compound & symmetry & case & measured & method & remark & result \\
\hline
InSc2N3 & I4/mmm & +0.75% equibiaxial strain in (001) & - & LDA & doubtful & harmonic average of the effective mass of holes over crystal directions 0.383 m_0 \\
Ti2CS MAX phase & - & at a pressure of 10 GPa & Ti2CS (211 MAX phase, P63/mmc) at ambient pressure: density = 4.62 g/cm³; Ti2CS (MAX phase, P63/mmc) at ambient pressure: a = 3.21, c = 11.22 Å & PBEsol & - & unit-cell parameter a 3.115 Å; lattice constant c 10.99 Å; ρ 5.028 g/cm3; average nearest-neighbour interatomic distance 2.192 Å; minimum distance from S to its nearest neighbors 2.436 Å; maximum distance from S to its first-shell neighbors 2.436 Å \\